First-principles data

| Formula | Space group | Case | Theory | Remark | Result |
|---|---|---|---|---|---|
| ScGa2Al2 | I4/mmm | - | SevenNet-l3i5 (machine-learned potential) | - | lowest Γ-point phonon frequency excluding acoustic modes (imaginary reported as negative) 74.49 1/cm |
| CdMg$_{2}$ZnS$_{4}$ | P3m1 | - | AM05 | - | lowest Γ-point phonon frequency excluding acoustic modes (imaginary reported as negative) 45.61 1/cm |
| C$_{2}$H$_{5}$F$_{6}$N$_{2}$Bi | P2$_{1}$/c | - | PET-MAD-S 1.6+D3(BJ) (machine-learned potential) | - | lowest Γ-point phonon frequency excluding acoustic modes (imaginary reported as negative) 32.10 1/cm |
| MgCdSi$_{2}$As$_{4}$ | I$\bar{4}$ | - | hybrid DFT (HSE06) | - | lowest Γ-point phonon frequency excluding acoustic modes (imaginary reported as negative) 65.64 1/cm |
| Ta$_{2}$RhNi$_{8}$ | C2/m | - | DFT (PBEsol) | - | lowest Γ-point phonon frequency excluding acoustic modes (imaginary reported as negative) 110.9 1/cm |
| Sc4LiAg3 | P4/mmm | - | hybrid DFT (HSE06) | - | lowest Γ-point phonon frequency excluding acoustic modes (imaginary reported as negative) 60.90 1/cm |
| TaV5C4 | P4/m | - | SevenNet-l3i5 (machine-learned potential) | - | lowest Γ-point phonon frequency excluding acoustic modes (imaginary reported as negative) 88.12 1/cm |
| La$_{6}$UO$_{12}$ | R$\bar{3}$ | under biaxial strain of +1% in the (0001) plane | DFT (PBEsol) | - | lowest Γ-point phonon frequency excluding acoustic modes (imaginary reported as negative) 87.26 1/cm; one-third of the trace of the high-frequency dielectric tensor 4.681; n$_{avg}$ (long-wavelength limit, mean over directions) 2.163; optical birefringence (extraordinary minus ordinary) -0.054 |
| BeCu$_{2}$TiTe$_{4}$ | I$\bar{4}$ | - | PET-MAD-S 1.6 (machine-learned potential) | - | lowest Γ-point phonon frequency excluding acoustic modes (imaginary reported as negative) 53.86 1/cm |
| Y$_{4}$Au$_{3}$Sb | I4/mmm | - | DFT (PBEsol) | - | lowest Γ-point phonon frequency excluding acoustic modes (imaginary reported as negative) 26.83 1/cm |
| La$_{2}$CuN$_{3}$ | Immm | - | MACE-MPA-0 (machine-learned potential) | - | lowest Γ-point phonon frequency excluding acoustic modes (imaginary reported as negative) 95.66 1/cm |
| Co$_{3}$PtAl$_{2}$ | Cm | - | EAM (force field) | doubtful: it relaxed to a cell whose proportions differ from the given one's by over 8% | lowest Γ-point phonon frequency excluding acoustic modes (imaginary reported as negative) 88.84 1/cm |